Calculated properties

RbClF (I4/mmm, No. 139) was studied in BLYP, where its electron band mass equals 1.79 m_0.
Within rev-vdW-DF2, HfZrSn₂S₈ (I4̄m2, No. 119) is found to have an electron band mass of 0.15 m_0.
Ir2Bi2SeS (P21) was studied in PBEsol, where its electron band mass equals 0.34 m_0.
Within M11-L, Mg₂AlBiO₆ (R3, No. 146) is found to have an electron band mass of 0.35 m_0.
Ga₂Al₂N₃P (Cmm2, No. 35) was studied in vdW-DF-cx (remark: doubtful: the gap is so narrow that the bands may be inverted), where its electron band mass equals 0.29 m_0.
RbCl₂F (P4/mmm, No. 123) was studied in SCAN, where its electron band mass equals 0.52 m_0.
Within r²SCAN, CdGaAlSTeSe₂ (P1, No. 1) is found to have an electron band mass of 0.20 m_0.
Within r2SCAN+rVV10, Hf₂ZrS₄Se₂ (Cm, No. 8) (remark: doubtful) is found to have an electron band mass of 0.60 m_0.
Within BLYP, Sr4SbCl5 (Immm) is found to have an electron band mass of 0.38 m_0.
Sb6S3Se2Te4 (Cm) was studied in r2SCAN+D3(BJ), where its electron band mass equals 0.16 m_0.
Mg₄SSe₂Te (R3m, No. 160) was studied in PBEsol+D3(BJ), where its electron band mass equals 0.20 m_0.
Within TASK, Ba₃HfSnPbO₉ (P3m1, No. 156) is found to have an electron band mass of 0.31 m_0.